DFT results

r2SCAN run on MgZn7Se8 in F-43m, substitutional Cr on the Zn site (CrZn), an ordered alloy, on the 4b site with 4 Se neighbours at a mean 2.47 Å finished: on-site magnetic moment of Cr in the 0 charge state, integrated over the PAW sphere = 3.38 μB, on-site magnetic moment of Cr in the -1 charge state, integrated over the PAW sphere = 3.75 μB